{"compound": "Co4Ga", "space_group": "I4/m, No. 87", "method": "r²SCAN", "3d orbital population per Co atom (occupied states)": 7.8, "DOS-weighted average of E − E_F over occupied Co 3d states [eV]": -2.73, "4s orbital population per Ga atom (occupied states)": 1.3, "DOS-weighted average of E − E_F over occupied Ga 4s states [eV]": -8.03, "4p orbital population per Ga atom (occupied states)": 2.8, "DOS-weighted average of E − E_F over occupied Ga 4p states [eV]": -4.37}
{"compound": "TiPd12Sn3", "space_group": "P4/mmm, No. 123", "method": "r²SCAN", "cell volume per atom [A^3/atom]": 15.7}
{"compound": "LaAg3Ti4O12", "space_group": "Im-3", "method": "r²SCAN", "Ag 4d projected DOS at the Fermi level (states/eV per Ag atom)": 0.76, "La 5d projected DOS at the Fermi level (states/eV per La atom)": 0.017, "La 4f projected DOS at the Fermi level (states/eV per La atom)": 0.005, "Ti 3d projected DOS at the Fermi level (states/eV per Ti atom)": 0.19, "O 2p projected DOS at the Fermi level (states/eV per O atom)": 0.17}
{"compound": "CaIrAlSi2", "space_group": "I-4m2, No. 119", "method": "r²SCAN", "imaginary part of the interband dielectric function at 0.5 eV": 24, "imaginary part of the interband dielectric function at 0.75 eV": 20, "imaginary part of the interband dielectric function at 1 eV": 18, "imaginary part of the interband dielectric function at 1.25 eV": 27, "imaginary part of the interband dielectric function at 1.5 eV": 22, "imaginary part of the interband dielectric function at 2 eV": 22}
{"compound": "Ni4Si", "space_group": "I4/m, No. 87", "method": "r²SCAN", "reflectance at 450 nm [%]": 56, "reflectance at 550 nm [%]": 60, "reflectance at 633 nm [%]": 65, "reflectance at 650 nm [%]": 66}
{"compound": "Cs8Ni3O8", "space_group": "C2/m, No. 12", "method": "r²SCAN+U+rVV10", "elastic stiffness constant C44 [GPa]": 5.0, "elastic stiffness constant C55 [GPa]": 8.1, "elastic stiffness constant C66 [GPa]": 5.0, "elastic stiffness constant C15 [GPa]": 6.9, "elastic stiffness constant C25 [GPa]": -1.4, "elastic stiffness constant C35 [GPa]": 2.0}
{"compound": "LaMgPdGe2", "space_group": "I-4m2, No. 119", "method": "r²SCAN", "smallest germanium–germanium separation d_min [Å]": 2.49, "d_NN(Mg–Ge) [Å]": 2.63, "d_NN(Pd–Ge) [Å]": 2.63, "d_NN(La–Ge) [Å]": 3.26}
{"compound": "Sr2U3S8", "space_group": "C2/m", "method": "HSE", "computed bandgap energy [eV]": 2.06}
{"compound": "Y2Ni3Ga5", "space_group": "Ibam", "method": "r²SCAN", "cell volume per atom [A^3/atom]": 16.3}
{"compound": "KLiTe", "space_group": "P4/nmm, No. 129", "method": "r²SCAN+SOC", "r2SCAN band gap with spin-orbit coupling [eV]": 2.94}
{"compound": "VTe4", "space_group": "P4/mcc", "method": "r²SCAN+rVV10", "DOS effective mass m_d* of the conduction band [m0]": 1.3, "conduction band effective density of states N_c at 300 K [cm^-3]": 3.5e+19, "splitting between the lowest CB and the next like-spin CB [eV]": 0.47, "hole effective mass m_h* [m0]": 0.46, "valence-band density-of-states effective mass [m0]": 4.2, "valence band effective density of states N_v at 300 K [cm^-3]": 2.2e+20}
{"compound": "CaY4S6", "space_group": "Cmcm, No. 63", "method": "r²SCAN", "d_NN(Y–S) [Å]": 2.67, "d_NN(Ca–S) [Å]": 2.79}
{"compound": "BaHfSe3", "space_group": "Cmcm", "method": "r²SCAN+rVV10", "Hf NQCC (absolute value) [MHz]": 707, "maximum hafnium nuclear quadrupole resonance (NQR) frequency [MHz]": 145}
{"compound": "Cr2(NH3)6(NH2)3I3", "space_group": "P63/mmc, No. 194", "method": "r²SCAN", "mean atomic spin moment of chromium including its induced spin density [μ_B]": 2.9}
{"compound": "Sc8CSe3S3", "space_group": "R-3m", "method": "r²SCAN", "avg. Bader charge (Sc) [e]": 1.55, "avg. Bader charge (C) [e]": -2.39, "avg. Bader charge (Se) [e]": -1.55, "avg. Bader charge (S) [e]": -1.77}
{"compound": "Ca2Pd3Sn2", "space_group": "C2/m, No. 12", "method": "r²SCAN", "cell volume per atom [A^3/atom]": 21.9}
{"compound": "LaRhTiO6", "space_group": "C2, No. 5", "method": "r²SCAN", "spontaneous magnetization [T]": 0.20}
{"compound": "TlS2IO8", "space_group": "C2/m, No. 12", "method": "r²SCAN", "convex hull distance ΔE_hull [meV per atom]": 15, "E_coh [eV/atom]": 3.74, "crystallographic density D_x [g/cc]": 4.09, "ΔE_f with SOC [eV/atom]": -1.058}
{"compound": "Y2Mg3Ru2", "space_group": "C2/m, No. 12", "method": "r²SCAN", "Y-site V_zz [×10²¹ V/m²]": 5.74, "(V_xx − V_yy)/V_zz at the Y site": 0.53, "Ru-site V_zz [×10²¹ V/m²]": 3.99, "(V_xx − V_yy)/V_zz at the Ru site": 0.05, "Ru NQCC (absolute value) [MHz]": 44.3, "maximum ruthenium nuclear quadrupole resonance (NQR) frequency [MHz]": 13.3}
{"compound": "K3Mg2HgF9", "space_group": "P-3m1", "method": "r²SCAN shifted to the HSE06 gap", "refractive index extrapolated to infinite wavelength": 1.46, "ion-clamped dielectric constant": 2.14, "real refractive index (589 nm)": 1.47, "static electronic birefringence": 0.006, "Δn at 589 nm": 0.006, "Abbe coefficient": 78}
{"compound": "Ca2Pd3CuAs4", "space_group": "P-4m2, No. 115", "method": "r²SCAN", "4d orbital population per Pd atom (occupied states)": 9.3, "DOS-weighted average of E − E_F over occupied Pd 4d states [eV]": -3.63, "3d orbital population per Cu atom (occupied states)": 9.8, "DOS-weighted average of E − E_F over occupied Cu 3d states [eV]": -2.97, "4s orbital population per As atom (occupied states)": 1.7, "DOS-weighted average of E − E_F over occupied As 4s states [eV]": -11.32}
{"compound": "Nd2Ir7", "space_group": "R-3m, No. 166", "method": "r²SCAN", "unscreened Drude plasma energy [eV]": 3.05, "minimum principal-axis bare plasma energy ħω_p,min [eV]": 2.60, "lowest plasmon frequency [eV]": 14.85, "plasmonic figure of merit −ε′/ε″ at 633 nm": 0.25, "total solar absorptance of an opaque surface [%]": 34, "T_vis of a 10 nm film [%]": 15}
{"compound": "CsAgCoCl4", "space_group": "P21/m, No. 11", "method": "r²SCAN+U+rVV10", "Co-site V_zz [×10²¹ V/m²]": -0.23, "(V_xx − V_yy)/V_zz at the Co site": 0.08, "Co NQCC (absolute value) [MHz]": 2.34, "maximum cobalt nuclear quadrupole resonance (NQR) frequency [MHz]": 0.501}
{"compound": "FrNiP", "space_group": "P-1, No. 2", "method": "HSE", "computed bandgap energy [eV]": 0.00}